DFT results

compound & space group & system & method & remark & result \\
\hline
tetragonal CaZr₂Pd₂ & I4/mmm, #139 & - & PET-OMAD-S (machine-learned potential) & - & formation energy -0.43 eV atom⁻¹ \\
trigonal K₂GeSnBi₂ & P3m1, #156 & - & PBEsol & - & formation energy -0.21 eV atom⁻¹ \\
SrMgO2 & I41/amd & - & PBEsol & - & formation energy -2.62 eV atom⁻¹ \\
rhombohedral Sc₂InTe & R3m, #160 & - & PBEsol & - & bulk modulus K 64 GPa \\
cubic Pd₂AuSn & Fm3̄m, #225 & - & HSE06 & - & electronic DOS in a window of about ±0.2 eV centered on the Fermi energy 0.305 states/eV per atom; average vF 11.97 10⁵ m/s \\
rhombohedral KLi₄NBr₂ & R3̄m, #166 & - & HSE06 & - & bulk modulus K 30 GPa \\
rhombohedral ZnMn₃Te₄ & R3m, #160 & - & PBEsol & not the ground state & cell volume per atom 29.9 Å³/atom \\
Na3AsSe4 & I-43m & - & PET-OMAD-S+D3(BJ) (machine-learned potential) & without LO-TO splitting & highest optical phonon frequency at Γ 278 cm⁻¹ \\
monoclinic Li₂PbGeTeS₂Se & Cm, #8 & - & optB88-vdW & - & highest zone-center phonon frequency of the computed cell 354.0 cm⁻¹ \\
Pb2Cd2SSe3 & Pm & - & vdW-DF-cx & - & calculated Eg^dir 0.535 eV \\
trigonal InGaP₂ & P3m1, #156 & -1.5% uniaxial deformation along [11̄00] & r2SCAN & - & ΔE vs. the undeformed cell 1.883 meV/atom; uniaxial tensile stress (negative in compression) -1.696 GPa \\
monoclinic In₂GaAsP₂ & Cm, #8 & - & PET-OMat-S (machine-learned potential) & - & frequency of the lowest Γ-point optical mode (negative values denote imaginary frequencies) 40.64 cm⁻¹ \\